Q: What does Boltzmann equation in r²SCAN give for A-type Y2O3 [P-3m1] (temperature: 600)?
A: The Tr(κL)/3 (r2SCAN, T = 600 K) is 3 W m-1 K-1.

Task: estimate the Boltzmann equation in r²SCAN result for ZrO₂ (zirconium oxide) [P2₁/m] (temperature: 600).
Answer: Tr(κL)/3 (r2SCAN, T = 600 K) 6.4 W m-1 K-1

Task: estimate the Boltzmann equation in r²SCAN result for tetragonal O₄PY (temperature: 600).
Answer: Tr(κL)/3 (r2SCAN, T = 600 K) 8.3 W m-1 K-1